{"compound": "GeMn", "space_group": "P2_13, no. 198", "measured": "saturation moment per atom = 0.95 μB (B20, in a saturating field, 5 K, approximate; field-induced technical saturation above about 13 T, helimagnet, magnetization curves)", "method": "DFT (LDA)", "net magnetization [Bohr magnetons per atom]": 1.06}
{"compound": "Au3Ca4CuGa2", "space_group": "Cm, no. 8", "method": "PET-OMat-S (machine-learned potential)", "formation energy from the elements [eV per atom]": -0.61}